{"formula": "displacement of one H2O from [Ni(H2O)6]²⁺(aq) by NCS⁻(aq) to form [Ni(NCS)(H2O)5]⁺(aq)", "case": "ligand, in any protonation state: thiocyanate", "xc": "ωB97M-V/SMD//B3LYP-D4 with 12 explicit outer waters", "remark": "this method missed its lab check; the method's mean absolute error on like measurements is 1.8 log units", "log10 of the binding constant at 25 °C": 4.0, "standard Gibbs energy of reaction at 25 °C [kJ/mol]": -22.9}
{"formula": "C2H3O2⁻ binding to [Bi(H2O)8]³⁺ in water to give [Bi(C2H3O2)(H2O)6]²⁺ with release of 2 H2O", "case": "ligand, in any protonation state: acetate", "xc": "r2SCAN-D4/SMD//B3LYP-D4 with 12 explicit outer waters", "remark": "the same calculation in ωB97M-V/SMD missed its lab check; the method's mean absolute error on like measurements is 1.9 log units; a structure keeps a stray imaginary mode", "log10 of the binding constant at 25 °C": 4.3}
{"formula": "the aqueous equilibrium [Cu(NH3)4(H2O)2]²⁺ + NH3 ⇌ [Cu(NH3)5]²⁺ + 2 H2O", "xc": "ωB97M-V/C-PCM//B3LYP-D4 with no outer waters", "remark": "the same calculation in ωB97M-V/SMD missed its lab check", "log10 of the binding constant at 25 °C": 1.6}
{"formula": "formation of [Fe(C7H3NO4)(H2O)3]⁺ from [Fe(H2O)6]³⁺ and C7H3NO4²⁻ in aqueous solution with release of 3 H2O", "case": "ligand, in any protonation state: dipicolinate", "xc": "r2SCAN-D4/SMD//B3LYP-D4 with no outer waters", "remark": "the same calculation in ωB97M-V/SMD missed its lab check; the method's mean absolute error on like measurements is 8.8 log units", "log10 of the binding constant at 25 °C": 35.3}
{"formula": "the aqueous equilibrium [Cu(H2O)4]⁺ + C2H3N ⇌ [Cu(C2H3N)(H2O)3]⁺ + H2O", "case": "ligand, in any protonation state: acetonitrile", "xc": "LC-ωPBE-D3(BJ)/SMD//B3LYP-D4 with no outer waters", "remark": "the same calculation in ωB97M-V/SMD missed its lab check; the method's mean absolute error on like measurements is 8.8 log units", "log10 of the binding constant at 25 °C": 5.5}
{"formula": "formation of [Al(C7H3NO4)(H2O)3]⁺ from [Al(H2O)6]³⁺ and C7H3NO4²⁻ in aqueous solution with release of 3 H2O", "case": "ligand, in any protonation state: dipicolinate", "xc": "ωB97M-V/SMD//B3LYP-D4 with no outer waters", "remark": "this method missed its lab check; the method's mean absolute error on like measurements is 8.1 log units", "log10 of the binding constant at 25 °C": 28.0, "standard Gibbs energy of reaction at 25 °C [kJ/mol]": -159.9}
{"formula": "displacement of one H2O from [Pt(H2O)4]²⁺(aq) by C6H4N3⁻(aq) to form [Pt(C6H5N3)(OH)(H2O)2]⁺(aq)", "case": "ligand, in any protonation state: benzotriazole", "xc": "LC-ωPBE-D3(BJ)/SMD//B3LYP-D4 with no outer waters", "remark": "the same calculation in ωB97M-V/SMD missed its lab check; the method's mean absolute error on like measurements is 8.8 log units", "log10 of the binding constant at 25 °C": 27.0}
{"formula": "the aqueous equilibrium [Ag(H2O)5]⁺ + C3H4N2 ⇌ [Ag(C3H4N2)(H2O)2]⁺ + 3 H2O", "case": "ligand, in any protonation state: imidazole", "xc": "PBE0-D3(BJ)/SMD//B3LYP-D4 with no outer waters", "remark": "the same calculation in ωB97M-V/SMD missed its lab check; the method's mean absolute error on like measurements is 8.8 log units; a structure keeps a stray imaginary mode", "log10 of the binding constant at 25 °C": 7.2}
{"formula": "the aqueous equilibrium [Ru(H2O)6]³⁺ + C2H3N4⁻ ⇌ [Ru(C2H4N4)(OH)(H2O)4]²⁺ + H2O", "case": "ligand, in any protonation state: 3-amino-1,2,4-triazole", "xc": "LC-ωPBE-D3(BJ)/SMD//B3LYP-D4 with no outer waters", "remark": "the same calculation in ωB97M-V/SMD missed its lab check; the method's mean absolute error on like measurements is 8.8 log units", "log10 of the binding constant at 25 °C": 34.0}
{"formula": "the aqueous equilibrium [Au(NH3)3(H2O)]³⁺ + NH3 ⇌ [Au(NH3)4]³⁺ + H2O", "xc": "ωB97M-V/SMD//B3LYP-D4 with 12 explicit outer waters plus a DLPNO-CCSD(T) correction found without them", "remark": "the same calculation in ωB97M-V/SMD missed its lab check; the method's mean absolute error on like measurements is 2.3 log units", "log10 of the binding constant at 25 °C": 10.7}
{"formula": "the aqueous equilibrium [InCl4(H2O)2]⁻ + Cl⁻ ⇌ [InCl5(H2O)]²⁻ + H2O", "xc": "LC-ωPBE-D3(BJ)/SMD//B3LYP-D4 with no outer waters", "remark": "the same calculation in ωB97M-V/SMD missed its lab check; the method's mean absolute error on like measurements is 8.8 log units", "log10 of the binding constant at 25 °C": 2.3}
{"formula": "formation of [Ru(C6H4O2)(H2O)4]⁺ from [Ru(H2O)6]³⁺ and C6H4O2²⁻ in aqueous solution with release of 2 H2O", "case": "ligand, in any protonation state: catecholate", "xc": "ωB97M-V/SMD//B3LYP-D4 with 12 explicit outer waters", "remark": "this method missed its lab check; the method's mean absolute error on like measurements is 1.8 log units", "log10 of the binding constant at 25 °C": 22.8, "standard Gibbs energy of reaction at 25 °C [kJ/mol]": -130.4}